K2ScBO4 (space group I-4)
functional: r2SCAN meta-GGA
density ρ: 2.933 g/cm^3
mean nearest-neighbour distance: 1.877 Å
a-axis lattice constant: 5.430 Å
unit-cell parameter c: 7.602 Å
mean K-site bond distance (CN = 4): 2.802 Å

Cs2Li3At5 (space group No. 12), +3.6% biaxial strain in the (100) plane
functional: HSE06 hybrid DFT
atomic volume: 44.7 Å3/atom